Simulation summary

Ti3NbMoAl3 in P4mm, tetragonal, Ga_Al (next to 4 Al, 4 Nb and 4 Ti), 1 out of 12 by DFT-r2SCAN => energy of substitution -0.15 eV
Sb4Se5S, atomically thin sheet by DFT-PBEsol => hole effective mass (harmonic mean over directions) 0.564 m₀, mixing energy relative to isostructural Sb2S3 and Sb2Se3 sheets -2.29 meV per atom
TiMoS3Te in P3m1, In substituting for Mo (next to 6 S), 1 in 6 by OFR2 (remark: doubtful: it includes the strain energy of another functional's geometry) => energy of substitution 3.45 eV
BaOsF6 in R-3m, rhombohedral, (11-20) slab, 3.8 Å thick film by SevenNet-l3i5+D3(BJ) (machine-learned potential) => E_surf 0.38 J m-2
FeNb2S6, atomically thin sheet by DFT-PBEsol => a 3.224 Å, cell length b 17.46 Å, vertical height h between the lowest and highest atoms 3.587 Å
Cu2ZnSiSe4 in Pmn2_1, orthorhombic, C_Si, 1 out of 4 by DFT-PBEsol => energy of substitution 3.80 eV
Mo2ReSSe5 in Cm, monoclinic, atomically thin sheet, thickness 1 layer by BEEF-vdW (remark: doubtful) => E_vac − E_F 4.38 eV
In3S4 in P-1, neutral B interstitial, 35-atom cell by r2SCAN+D3(BJ) => density of electronic states g(E) within roughly 0.4 eV on either side of the Fermi level 0.140 states/eV per atom
Al2O3 in Pm, Cd substituting for Al (site 6 of 6), 1 in 12 by TASK => total spin magnetic moment of the cell 0.998 Bohr magnetons, largest local magnetic moment (spin contribution) 0.277 Bohr magnetons
Ni7Cu3 in C2/m, monoclinic, (110) slab, 10.1 Å thick film by DFT-r2SCAN => density of electronic states g(E) within roughly 0.2 eV on either side of the Fermi level 0.889 states/eV per atom, near-E_F spin polarization -61.86 %, largest local magnetic moment (spin contribution) 0.844 Bohr magnetons
Ti2WRu in P4/mmm, tetragonal, (110) slab, 10.9 Å thick film by WC => density of electronic states g(E) within roughly 0.2 eV on either side of the Fermi level 1.140 states/eV per atom
Be17Ta2 in R-3m, neutral Be vacancy (12-fold site), 38-atom cell by DFT-r2SCAN => average outward relaxation of the first-neighbor shell around the defect -0.006 Å, maximum host-atom displacement Δr_max 0.056 Å
Rb2CaZn2S4 in C2/m, monoclinic by DFT-HSE06 => calculated widest DOS gap near the Fermi level E_F 3.444 eV, calculated energy gap between occupied and unoccupied states 3.444 eV
Sb2SSeI2 in Pm, monoclinic, atomically thin sheet, 2L by HISS+SOC => electron band mass 0.29 m₀
Mo5RuAl2 in P-4m2, tetragonal, Zn_Al, 1 out of 8 by DFT-r2SCAN => density of electronic states g(E) within roughly 0.4 eV on either side of the Fermi level 0.531 states/eV per atom
BaUO4 in Pbcm, neutral F interstitial, 24-atom cell, from the pure elements by DFT-r2SCAN (remark: doubtful: it includes the strain energy of another functional's geometry) => formation energy E_f -1.02 eV